Relaxed structures from a DFT study of these cases:
- Ta in place of one Ti atom in the top plane of the Si/Ti-terminated C54-TiSi2(131) surface; axes a < b < c
- Ta in place of one Ti atom 0.6 Å below the Si/Ti-terminated C54-TiSi2(131) surface; axes a < b < c
- Ta in place of one Ti atom 2.8 Å below the Si/Ti-terminated C54-TiSi2(131) surface; axes a < b < c
- Ta in place of one Ti atom 4.6 Å below the Si/Ti-terminated C54-TiSi2(131) surface; axes a < b < c

They can include metastable forms, forms that only their symmetry keeps from distorting, and reference structures, such as a clean host or a free molecule. Many lattices were held, and may come from another functional. Learned potentials proposed many of the starting structures, and made any amorphous part.

A slab (40 Si, 1 Ta and 19 Ti atoms), relaxed in rev-vdW-DF2 with the first 18 atoms held:
60
Lattice="8.3057 0 0 -4.139 8.8658 0 0 0 23.3" pbc="T T F"
Si -1.577 3.965 5.5
Si 1.216 3.954 5.54
Ti 3.972 3.96 5.52
Ti -2.25 8.393 5.52
Si 0.507 8.398 5.5
Si 3.299 8.387 5.54
Si 0.493 1.588 6.075
Si 3.285 1.577 6.115
Ti 6.042 1.582 6.095
Ti -0.18 6.015 6.095
Si 2.576 6.021 6.075
Si 5.368 6.01 6.115
Ti -0.194 3.316 7.821
Si 2.562 3.321 7.801
Si 5.355 3.31 7.841
Si -0.868 7.743 7.841
Ti 1.889 7.749 7.821
Si 4.646 7.754 7.801
Si 4.608 0.957 8.322
Si -1.614 5.389 8.325
Ti 1.864 0.94 8.364
Si 7.421 0.931 8.383
Si 1.201 5.363 8.385
Ti 3.947 5.373 8.367
Si 1.185 2.664 10.131
Ti 3.949 2.674 10.104
Si 6.705 2.668 10.097
Ti -2.272 7.106 10.103
Si 0.484 7.096 10.1
Si 3.272 7.096 10.134
Si 0.469 0.308 10.662
Si 3.25 0.3 10.675
Ti 6.009 0.292 10.676
Ti -0.214 4.722 10.683
Si 2.543 4.742 10.668
Si 5.338 4.733 10.688
Ti -0.211 2.03 12.44
Si 2.542 2.037 12.385
Si 5.332 2.008 12.441
Si 4.636 6.475 12.388
Si -0.885 6.434 12.452
Ti 1.882 6.462 12.47
Si -1.644 4.072 12.948
Si 0.437 8.506 12.911
Ti 3.923 4.101 12.952
Ti -2.285 8.529 12.986
Si 3.309 8.5 13.027
Si 1.204 4.055 13.05
Si 1.219 1.391 14.727
Ti 3.937 1.365 14.651
Si 6.561 1.447 14.656
Ti -2.292 5.813 14.664
Si 0.344 5.829 14.708
Si 3.341 5.796 14.758
Ta 1.82 7.859 15.147
Ti -0.281 3.42 15.24
Si 2.526 3.473 15.244
Si 5.218 3.51 15.281
Si -0.937 7.905 15.284
Si 4.569 7.897 15.267

A slab (40 Si, 1 Ta and 19 Ti atoms), relaxed in rev-vdW-DF2 with the first 18 atoms held:
60
Lattice="8.3057 0 0 -4.139 8.8658 0 0 0 23.3" pbc="T T F"
Si -1.577 3.965 5.5
Si 1.216 3.954 5.54
Ti 3.972 3.96 5.52
Ti -2.25 8.393 5.52
Si 0.507 8.398 5.5
Si 3.299 8.387 5.54
Si 0.493 1.588 6.075
Si 3.285 1.577 6.115
Ti 6.042 1.582 6.095
Ti -0.18 6.015 6.095
Si 2.576 6.021 6.075
Si 5.368 6.01 6.115
Ti -0.194 3.316 7.821
Si 2.562 3.321 7.801
Si 5.355 3.31 7.841
Si -0.868 7.743 7.841
Ti 1.889 7.749 7.821
Si 4.646 7.754 7.801
Si 4.608 0.956 8.326
Si -1.615 5.39 8.323
Ti 1.866 0.94 8.367
Si 7.422 0.93 8.385
Si 1.2 5.364 8.382
Ti 3.949 5.373 8.364
Si 1.184 2.66 10.135
Ti 3.947 2.673 10.103
Si 6.707 2.665 10.096
Ti -2.273 7.109 10.103
Si 0.485 7.103 10.092
Si 3.261 7.096 10.125
Si 0.464 0.303 10.675
Si 3.255 0.298 10.695
Ti 6.01 0.293 10.692
Ti -0.211 4.727 10.674
Si 2.543 4.736 10.663
Si 5.334 4.734 10.678
Si 2.539 2.042 12.385
Si -0.868 6.44 12.441
Ti 1.879 6.456 12.436
Si 4.622 6.483 12.376
Ti -0.209 2.021 12.452
Si 5.326 2.004 12.459
Si -1.64 4.062 12.889
Si 1.196 4.068 13.041
Ti 3.928 4.11 12.964
Ti -2.293 8.529 12.99
Si 0.444 8.498 12.954
Si 3.281 8.495 13.058
Ta -2.295 5.816 14.62
Si 1.211 1.393 14.739
Ti 3.922 1.38 14.665
Si 6.559 1.44 14.677
Si 0.371 5.862 14.715
Si 3.301 5.824 14.758
Ti -0.295 3.446 15.213
Si 2.509 3.497 15.224
Ti 1.811 7.878 15.235
Si 5.199 3.505 15.325
Si -0.937 7.923 15.302
Si 4.558 7.912 15.269

A slab (40 Si, 1 Ta and 19 Ti atoms), relaxed in rev-vdW-DF2 with the first 18 atoms held:
60
Lattice="8.3057 0 0 -4.139 8.8658 0 0 0 23.3" pbc="T T F"
Si -1.577 3.965 5.5
Si 1.216 3.954 5.54
Ti 3.972 3.96 5.52
Ti -2.25 8.393 5.52
Si 0.507 8.398 5.5
Si 3.299 8.387 5.54
Si 0.493 1.588 6.075
Si 3.285 1.577 6.115
Ti 6.042 1.582 6.095
Ti -0.18 6.015 6.095
Si 2.576 6.021 6.075
Si 5.368 6.01 6.115
Ti -0.194 3.316 7.821
Si 2.562 3.321 7.801
Si 5.355 3.31 7.841
Si -0.868 7.743 7.841
Ti 1.889 7.749 7.821
Si 4.646 7.754 7.801
Si 4.609 0.958 8.322
Si -1.616 5.387 8.323
Ti 1.865 0.94 8.371
Si 7.422 0.932 8.384
Si 1.2 5.362 8.383
Ti 3.947 5.373 8.366
Si 1.177 2.659 10.135
Ti 3.952 2.671 10.104
Si 6.707 2.665 10.095
Ti -2.269 7.105 10.104
Si 0.476 7.103 10.081
Si 3.277 7.098 10.124
Si 2.549 4.727 10.631
Si 0.465 0.302 10.674
Si 3.255 0.301 10.688
Ti 6.009 0.289 10.689
Ti -0.211 4.729 10.687
Si 5.34 4.731 10.685
Ti -0.212 2.025 12.447
Si 2.548 2.046 12.387
Si 4.645 6.477 12.386
Si 5.34 2.011 12.454
Si -0.898 6.437 12.459
Ta 1.875 6.457 12.453
Si -1.636 4.072 12.947
Si 0.408 8.53 12.937
Ti 3.924 4.108 12.966
Ti -2.293 8.539 12.968
Si 1.203 4.032 13.091
Si 3.326 8.508 13.084
Si 1.228 1.397 14.736
Ti 3.935 1.382 14.67
Si 6.568 1.425 14.683
Ti -2.293 5.812 14.654
Si 0.345 5.85 14.71
Si 3.319 5.822 14.77
Ti -0.283 3.427 15.243
Ti 1.804 7.863 15.22
Si 2.528 3.485 15.265
Si 5.242 3.509 15.272
Si -3.69 7.916 15.27
Si -0.977 7.932 15.272

A slab (40 Si, 1 Ta and 19 Ti atoms), relaxed in rev-vdW-DF2 with the first 18 atoms held:
60
Lattice="8.3057 0 0 -4.139 8.8658 0 0 0 23.3" pbc="T T F"
Si -1.577 3.965 5.5
Si 1.216 3.954 5.54
Ti 3.972 3.96 5.52
Ti -2.25 8.393 5.52
Si 0.507 8.398 5.5
Si 3.299 8.387 5.54
Si 0.493 1.588 6.075
Si 3.285 1.577 6.115
Ti 6.042 1.582 6.095
Ti -0.18 6.015 6.095
Si 2.576 6.021 6.075
Si 5.368 6.01 6.115
Ti -0.194 3.316 7.821
Si 2.562 3.321 7.801
Si 5.355 3.31 7.841
Si -0.868 7.743 7.841
Ti 1.889 7.749 7.821
Si 4.646 7.754 7.801
Si 4.607 0.955 8.321
Si -1.617 5.389 8.319
Ti 1.869 0.94 8.369
Si 7.431 0.929 8.37
Si 1.204 5.36 8.38
Ti 3.949 5.37 8.362
Si 1.184 2.659 10.134
Ti 3.954 2.666 10.111
Si 6.711 2.693 10.072
Ti -2.273 7.102 10.106
Si 0.454 7.082 10.077
Si 3.3 7.068 10.143
Si 0.474 0.303 10.669
Si 3.242 0.296 10.701
Ta 6.008 0.291 10.689
Ti -0.21 4.723 10.691
Si 2.542 4.73 10.673
Si 5.335 4.73 10.696
Si 2.545 2.039 12.4
Ti 1.873 6.457 12.449
Si 4.626 6.473 12.393
Ti -0.21 2.015 12.452
Si 5.338 2.01 12.509
Si -0.887 6.438 12.455
Si -1.634 4.067 12.947
Ti 3.926 4.101 12.969
Ti -2.301 8.532 12.97
Si 0.428 8.496 12.964
Si 1.207 4.056 13.059
Si 3.29 8.487 13.065
Si 1.231 1.388 14.74
Ti 3.939 1.373 14.678
Si 6.583 1.416 14.699
Ti -2.287 5.808 14.657
Si 3.317 5.825 14.733
Si 0.35 5.852 14.675
Ti -0.271 3.432 15.236
Ti 1.807 7.859 15.231
Si 2.528 3.487 15.25
Si 5.239 3.507 15.284
Si -3.684 7.91 15.275
Si -0.995 7.937 15.293
